Computed values

HfAuGa (P-6m2) by r²SCAN -> mass per unit volume 13.60 g/cm³, cohesive energy 4.78 eV atom⁻¹, N(E_F) 0.29 per eV per atom
DyMg7 (P4/mmm), treated as non-magnetic by PBE -> mass per unit volume 2.89 g/cm³, N(E_F) 0.49 per eV per atom
Nowotny–Juza lithium zinc arsenide by r²SCAN -> mass per unit volume 4.86 g/cm³, energy above the convex hull of competing phases 98 meV/atom, cohesive energy 2.50 eV atom⁻¹ [measured: density = 4.58 g/cm³ (zincblende)]
MoAl4 (Im-3m) by r²SCAN -> mass per unit volume 3.34 g/cm³, energy above the convex hull of competing phases 249 meV/atom, cohesive energy 4.05 eV atom⁻¹ [measured: MoAl4 (Cm): density = 4.287 g/cm³ (X-ray)]